According to r²SCAN, orthorhombic NiRu2Al3 [Cmmm] has a mean Bader charge (Ni) of -1.13 e, a mean Bader charge (Ru) of -2.49 e and a mean Bader charge (Al) of 2.03 e.
At the r2SCAN+rVV10 level, C4H5N3O5 [P-1] shows a mean Bader charge (C) of 1.07 e, a mean Bader charge (H) of 0.54 e, a mean Bader charge (O) of -0.94 e and a mean Bader charge (N) of -0.76 e.
At the r²SCAN level, monoclinic Au2Ga2Se3S [C2] shows a mean Bader charge (Au) of 0.08 e, a mean Bader charge (Ga) of 1.11 e, a mean Bader charge (Se) of -0.57 e and a mean Bader charge (S) of -0.69 e.
At the r2SCAN+rVV10 level, C12H6Br4 [C2/c] shows a mean Bader charge (C) of -0.02 e, a mean Bader charge (H) of 0.09 e and a mean Bader charge (Br) of -0.08 e.